DFT results

Formula, Space group, Case, Method, Remark, Result
diamond-cubic Ge, Fd-3m, Au on Ge's site, r²SCAN with HSE06 band edges, "an unsure finite-size correction; unreliable, as a larger cell changes the relaxation energy greatly; this method missed its lab check on levels", avg. phonon energy (e⁻ capture at q = 0) 22 meV
zinc-blende GeSi, -, platinum at the silicon position (Pt_Si), r²SCAN with HSE06 band edges, "unreliable, as a larger cell changes the relaxation energy greatly", avg. phonon energy (e⁻ capture at q = +1) 25 meV